crystal & symmetry & functional & remark & formation energy [eV/atom] & experiment \\
\hline
In4P2AsSb & P3m1 & WC & - & -0.1 & - \\
ZrTiSn2S2Se6 & Cm & rVV10 & - & -0.8 & - \\
BaMg2AgGe & I4mm & PET-MAD-S 1.6 (machine-learned potential) & - & -0.4 & - \\
TaAg2Ga3 & P4mm & SCAN & doubtful: it includes the strain energy of another functional's geometry & 0.1 & - \\
LaSi2TaO8 & I-4 & DFT-PBEsol & - & -2.9 & - \\
Hf2Ti2C3 & I4/mmm & DFT-r2SCAN & - & -0.9 & - \\
Mg2Pb2Se3Te & Cm & r²SCAN+SOC & - & -0.9 & - \\
YPd & Cmcm & PET-MAD-S 1.6 (machine-learned potential) & - & -0.9 & YPd (phase not stated): formation enthalpy -190 kJ/mol (298 K, high temperature calorimetry) \\
Au3TaSe2Te2 & Cmm2 & WC & doubtful: it includes the strain energy of another functional's geometry & -0.2 & - \\
CdLaZnIn2 & I4mm & r²SCAN+rVV10 & - & -0.5 & - \\
MgZn2S2Te & Imm2 & DFT-r2SCAN & - & -1.0 & - \\
Ba2CoSbO6 & Fm-3m & SCAN & not the ground state; doubtful: it includes the strain energy of another functional's geometry & -2.2 & - \\
TaPt2 & I4/mmm & WC & - & -0.8 & - \\
TiCr2SiC4 & P3m1 & SevenNet-0 (machine-learned potential) & doubtful: it relaxed to a cell whose proportions differ from the given one's by over 8% & 0.0 & - \\
Ta2NbWAg2 & Cmmm & MACE-MPA-0 (machine-learned potential) & - & 0.3 & - \\
Sr4TeSe3 & R-3m & AM05 & doubtful: it includes the strain energy of another functional's geometry & -1.9 & - \\
Cs2RbKH4 & P4/mmm & rev-vdW-DF2 & - & 0.0 & - \\
Pb2SeS3 & Fmm2 & DFT-r2SCAN & - & -0.4 & - \\
TaZr2S6 & P-3m1 & r²SCAN+rVV10 & - & -1.6 & - \\
VIr3 & P63/mmc & r²SCAN+rVV10 & doubtful: it includes the strain energy of another functional's geometry & -0.6 & - \\
Ta3Ga3B & Imm2 & DFT-PBEsol & - & -0.1 & - \\
BaCuAlSi2 & I-4m2 & MACE-MPA-0 (machine-learned potential) & - & -0.3 & - \\
Rb2Ga2Br5Cl & P1 & DFT-r2SCAN & - & -1.6 & - \\
Zn2Hg4Se5Te & P3m1 & DFT-PBEsol & - & -0.3 & - \\
Fe6AlGaGe4 & Immm & DFT-r2SCAN & - & -0.1 & - \\
Mg2Al2O5 & Ima2 & SevenNet-l3i5 (machine-learned potential) & - & -2.8 & - \\
Ag2In2Se3S & C2 & DFT-PBEsol & - & -0.4 & - \\
Y2Sc2InN5 & R3m & rev-vdW-DF2 & doubtful: it includes the strain energy of another functional's geometry & -1.6 & - \\
CdZn3Se2STe & Cm & DFT-HSE06 & - & -0.7 & - \\
Ca3Zn & Pm-3m & PET-OMat-S (machine-learned potential) & - & 0.0 & - \\
Ga2Al3PN4 & R3m & SevenNet-0 (machine-learned potential) & - & -0.8 & - \\
PdIn6 & P4/mmm & SevenNet-0 (machine-learned potential) & - & -0.2 & - \\